| formula | symmetry | case | theory | remark | highest zone-center phonon [cm⁻¹] |
|---|---|---|---|---|---|
| Al₄Ga₂P₅As | P3m1 | - | GFN1-xTB (tight binding) | without LO-TO splitting | 425 |
| KTaN₂ (potassium tantalum nitride) | Fd3̄m | - | DFT (PBEsol) | without LO-TO splitting | 1132 |
| Sn₃SeTe₂ | I4/mmm | same cell size and shape as Pb₃SeTe₂ | DFT (PBEsol) | without LO-TO splitting | 95 |
| Pd-Al-Pb compound Pd₂AlPb | P2₁/c | - | DFT (PBEsol) | without LO-TO splitting | 351 |